Calculated properties

r2SCAN meta-GGA predicts that Ca2YRuO6 [P21/c] has a mean spins with what they induce (Ru) of 2.93 μB.